Calculated properties

We ran r²SCAN ΔSCF on r²SCAN+rVV10 geometries on an O atom (in C2H5O2; bonded to H and C) of reacted acetic acid (turned into C2H5O2 (with H from the slab, on Si)) on hydrogen-passivated Si(111) surface with one H per outermost Si atom (surface concentration Γ = 0.87 nm⁻²) (remark: other products may be lower) and found that its O 1s core-level binding energy (CLBE, from the surface's pre-adsorption vacuum level, aligned to one measured peak) is 537.73 eV. When the gas-phase dissociative ionization e⁻ + SnMe(NH2)2 → SnMe(NH2) + NH2⁺ + 2 e⁻ is calculated with ωB97M-V//ωB97X-D3(BJ) (remark: not checked against measurements), the 0 K thermochemical threshold energy is 12.71 eV. We ran r²SCAN+rVV10 on Al(OMe)3 adsorbed on α-cristobalite SiO2(101) with 4.9 single silanols per nm² (coverage 0.61 per nm², intact) and found that its shortest bond length between an Al atom of the adsorbate and an O atom of the surface is 1.93 Å, its minimum H-bond length, surface O-H···O (H···acceptor distance) is 1.55 Å, its largest change in d(Al–O) from the free to the adsorbed molecule is 0.050 Å and its largest change in d(C–O) from the free to the adsorbed molecule is 0.013 Å. We ran RPBE ΔSCF on r²SCAN+rVV10 geometries on a surface Ru atom (bonded to 6 Al and 4 Ru, and to I of the adsorbate; level with the adsorbate-free surface's top heavy atom; one of 6 alike) beside reacted TiI4 (split into I3Ti (on Al and Ru) and I (on Al and Ru)) on bare RuAl(110) surface (surface concentration Γ = 1.00 nm⁻²) (remark: its lab check passed, but had no case like this; its calibration, in a metal, may not carry over; other products may be lower) and found that its Ru 3d5/2 binding energy (referenced to the Fermi level, calibrated to one measured line) is 278.59 eV. We ran rev-vdW-DF2 on solid Tm(C2H12B2N)3(thf) (C2H12B2N has SMILES [BH3-][N+]([BH3-])(C)C) (P21/c molecular crystal with 4 formula units in the primitive unit cell) and found that its crystal density is 1.427 g/cm3 and its lattice parameter (unique axis) is 10.745 Å. We ran r²SCAN+rVV10 on rescaled PBEsol geometries on the [1-10] step on the (110) surface of Mo (space group Im-3m, no. 229) (not reconstructed, height of one monolayer) (remark: this method missed its lab check) and found that its step energy ratio β/β_[1-11] (per unit length) is 1.09 and its isolated-ledge energy per unit length extrapolated from vicinal surfaces with 4.7–14.1 Å wide terraces is 196.0 meV/Å. We ran r²SCAN on W (space group Im-3m, no. 229) (under negative hydrostatic pressure) (remark: past the first instability in r2SCAN) and found that its interatomic distance of the W-W neighbours stretched most by the load at an average linear strain of 12% is 3.072 Å, its interatomic distance of the W-W neighbours stretched most by the load at an average linear strain of 14% is 3.127 Å, its interatomic distance of the W-W neighbours stretched most by the load at an average linear strain of 16% is 3.181 Å, its interatomic distance of the W-W neighbours stretched most by the load at an average linear strain of 18% is 3.236 Å and its interatomic distance of the W-W neighbours stretched most by the load at an average linear strain of 20% is 3.291 Å. When an O atom (bonded to 1 In, 1 Ga and 1 Zn; 2.79 Å from the defect) at an O vacancy holding two H (charge +2; as one H on metal and a hydroxyl; the missing O was bonded to 2 In and 2 Zn; nearest metals Zn at 1.7 Å, Zn at 1.9 Å, In at 2.9 Å, In at 3.4 Å and Ga at 3.5 Å) in amorphous InGaZnO4 (cooled at 270 K/ps) is calculated with LAK on r²SCAN geometries (remark: such values missed their lab check; a learned potential made the glass; includes a lasting rearrangement of the glass), the ¹⁷O quadrupole coupling C_Q (eQV_zz/h) is 4.30 MHz. When the reaction GeH4 → GeH3* + H* (opening one of the surface's Si-Ge bonds) on dimerized (100) face of Si<sub>0.5</sub>Ge<sub>0.5</sub> (2×1 reconstruction, every dimer atom singly H-terminated) (surface cell area 1.22 nm², p = 10 Pa) is calculated with transition-state theory on HSE06-D3(BJ)//r²SCAN+rVV10 (remark: r2SCAN+rVV10 missed its lab check on sticking probabilities; one random arrangement of the alloy; with estimated vibrations), the base-10 logarithm of the per-site net rate in s⁻¹ at 150 °C, assuming no competing reactions is -19.6, the base-10 logarithm of the per-site net rate in s⁻¹ at 250 °C, assuming no competing reactions is -15.3, the base-10 logarithm of the per-site net rate in s⁻¹ at 350 °C, assuming no competing reactions is -12.4 and the base-10 logarithm of the per-site net rate in s⁻¹ at 450 °C, assuming no competing reactions is -10.3. We ran CCSD(T)//ωB97X-D3(BJ) on gaseous Ir(NH2)2 (name: diamidoiridium) (remark: not checked against measurements) and found that its vertical ionization energy is 8.07 eV and its E(neutral) − E(anion) with both at the neutral equilibrium geometry is 1.19 eV. When a substitutional B impurity at the Sn site (BSn) in rutile SnO<sub>2</sub> (space group P4<sub>2</sub>/mnm, no. 136) (1E20 defects/cm3 of charge -1, B shifted off its lattice site (interstitial-like, adjacent vacancy), phonon scattering by carriers not included) is calculated with r²SCAN + T-matrix and Boltzmann transport (remark: this method missed its lab check on dopants that give free carriers; the defect's scattering is probably a little low), the average inverse relaxation time for phonon-defect scattering at 1.5 THz (force-constant change ΔK only) is 4.1 ns⁻¹, the average inverse relaxation time for phonon-defect scattering at 2 THz (force-constant change ΔK only) is 17 ns⁻¹, the average inverse relaxation time for phonon-defect scattering at 3 THz (force-constant change ΔK only) is 120 ns⁻¹, the average inverse relaxation time for phonon-defect scattering at 4 THz (force-constant change ΔK only) is 130 ns⁻¹, the average inverse relaxation time for phonon-defect scattering at 6 THz (force-constant change ΔK only) is 170 ns⁻¹ and the average inverse relaxation time for phonon-defect scattering at 8 THz (force-constant change ΔK only) is 120 ns⁻¹. When the C54 TiSi<sub>2</sub> (131) twin boundary with interstitial fluorine (solute density 1.37 per nm², axis labels chosen so that a < b < c) is calculated with r²SCAN + Landauer transport (remark: this method missed its lab check on pure metals' clean boundaries; may not be converged), the change in specific resistance relative to the clean grain boundary is -0.070 fΩ m², the RA is 1.87 fΩ m², the average electron reflection coefficient is 53.9 % and the area-normalized Landauer conductance is 0.2876 ×10¹⁵ S/m². When the reaction AlCl2* → AlCl* + Cl* on Al/Ni-terminated NiAl(110) is calculated with harmonic transition-state theory on optB88-vdW//rev-vdW-DF2 (remark: the same calculation in rev-vdW-DF2 missed its lab check on barriers; the saddle has no imaginary mode on a rigid slab), the log10 k<sub>f</sub>(200 °C) in s⁻¹ is 7.5, the log10 k<sub>f</sub>(300 °C) in s⁻¹ is 8.4, the log10 k<sub>f</sub>(400 °C) in s⁻¹ is 9.0 and the log10 of the backward rate constant in site⁻¹ s⁻¹ at 300 °C and unit coverages is 12.3. We ran PBE0-D3(BJ)//ωB97X-D3(BJ) on gas-phase negative ion formation via e⁻ + TiCl<sub>4</sub>(AsH<sub>3</sub>) → TiCl<sub>3</sub>(AsH<sub>3</sub>) + Cl⁻ (remark: not checked against measurements) and found that its 0 K thermochemical threshold energy is -0.21 eV. We ran ωB97M-V/SMD//B3LYP-D4 on Si–O bond cleavage in SiF<sub>3</sub>-OSi(OH)<sub>2</sub>F (a cluster model of SiO<sub>2</sub>) by HF together with H<sub>3</sub>O⁺ in aqueous solution (1 M pre-complexed etchant, +3 explicit H2O, associative route) (remark: this method missed its lab check) and found that its in vacuo electronic energy contribution to the free energy of activation at 25 °C is 9.1 kJ mol⁻¹, its solvation contribution to the Gibbs free energy of activation (implicit solvent, 25 °C) is -52.1 kJ mol⁻¹, its ΔZPE term of the free-energy barrier ΔG‡ at 25 °C is 21.5 kJ mol⁻¹, its thermal enthalpy contribution to the Gibbs free energy of activation at 25 °C is -3.7 kJ mol⁻¹ and its contribution of the entropy of activation to ΔG‡ at 25 °C (−TΔS‡) is 66.3 kJ mol⁻¹. We ran transition-state theory on HSE06-D3(BJ)//r²SCAN+rVV10 on the reaction [C6H6N]* + Mo(PhEt)2 → [C6H6N]Mo(PhEt)* + PhEt (Mo(PhEt)2 = bis(ethylbenzene)molybdenum) at a full inhibitor layer of aniline (bound by aniline + OH* → C6H6N* + H2O; 4.5 per nm²) on amorphous Al2O3 with 7.2 OH per nm² (1.11 nm² cell, gas at 10 Pa) (remark: not checked against measurements; crowded by its periodic images; from a constrained structure, not a true saddle; one patch of a glass that a learned potential made; the slab has a lower form; with estimated vibrations) and found that its base-10 logarithm of the per-site net rate in s⁻¹ at 150 °C, assuming no competing reactions is -46.9, its base-10 logarithm of the per-site net rate in s⁻¹ at 250 °C, assuming no competing reactions is -38.4 and its base-10 logarithm of the per-site net rate in s⁻¹ at 350 °C, assuming no competing reactions is -32.6. We ran r²SCAN-D4//PBE0-D3(BJ) on the gas-phase reaction ZrI → Zr + I (remark: not checked against measurements; spin-orbit coupling is treated only roughly; a ground state's spin is unsure) and found that its bond dissociation enthalpy at 298 K is 353.1 kJ mol⁻¹. When the reaction HBr(g) → Br(surface) + 1/2 H2(g) on initially unpassivated gold (100) surface with bromine adsorbed to an areal density of 11.9 atoms/nm² (simulation cell with a 1.34 nm² cross-section parallel to the surface) is calculated with rev-vdW-DF2//r²SCAN+rVV10 (remark: r2SCAN+rVV10 missed its lab check; a rebuilt layer, which a real surface needn't reach), the average ΔE of reaction over the coverage range from zero to the present coverage is -0.31 eV. We ran ωB97M-V//PBE0-D3(BJ) on gaseous NiCl2(tmeda) (tmeda: tetramethylethylenediamine) and found that its energy of the broken-symmetry singlet relative to the triplet is 70.3 kJ mol⁻¹. We ran r²SCAN on a substitutional Br impurity at the O site (BrO) in m-HfO<sub>2</sub> (lowest-energy configuration for each charge state) (remark: the supercell may bias an open shell's anisotropy; not checked against measurements) and found that its formation energy sensitivity to equibiaxial tensile strain in the (001) plane for the defect with charge 0, ∂E<sub>form</sub>/∂ε is -306 meV/% and its dE_f/dε (uniaxial stress ∥ [100], tensile ε > 0, q = 0) is -51 meV/%. When perovskite-structured LaYbO<sub>3</sub> (Pnma (No. 62), unstressed, pseudo-cubic axes ordered a ≤ b ≤ c) is calculated with r²SCAN+rVV10 (remark: this method missed its lab check), the soft phonon frequency for polarization along a is 129 cm⁻¹, the wavenumber of the soft transverse optical phonon polarised along b is 129 cm⁻¹, the c-axis soft-mode frequency is 87 cm⁻¹, the Δε<sub>soft</sub>/ε<sub>ion</sub> along a is 0.21, the soft-mode fraction of the ionic dielectric tensor component ε<sub>ion</sub>,bb is 0.21 and the fractional soft-mode contribution to ε<sub>ion</sub> along c is 0.44. We ran RPBE//rev-vdW-DF2 on the reaction H2* + Cl* → HCl* + H* on Si-terminated MnP-type RhSi(011) (axes b < a < c) (remark: not checked against measurements) and found that its ΔE<sub>r</sub> (each adsorbed species calculated separately) is 0.87 eV. When gaseous IrH(CH3O)(acac) (acac: acetylacetonate) is calculated with ωB97M-V//ωB97X-D3(BJ), the lowest-energy spin multiplicity is 1. We ran PBEsol + SOC + Landauer transport on copper at the symmetric [1-10] tilt boundary Σ3 (112) of fcc iridium (replacing Ir, 1.38 solute atoms per nm²) (remark: the same calculation in r2SCAN missed its lab check on pure metals' clean boundaries; may not be converged) and found that its change in specific resistance relative to the clean grain boundary is 0.092 fΩ m², its RA is 0.694 fΩ m², its average electron reflection coefficient is 56.9 % and its area-normalized Landauer conductance is 0.8197 ×10¹⁵ S/m².